Computed values

compound & space group & case & functional & calculated Eg [eV] \\
\hline
Ba2ZrTiN4 & No. 99 & +1.2% biaxial strain in the (001) plane & LDA & 0.7 \\
Pd2GaAl2 & No. 12 & - & HSE12s & 0.0 \\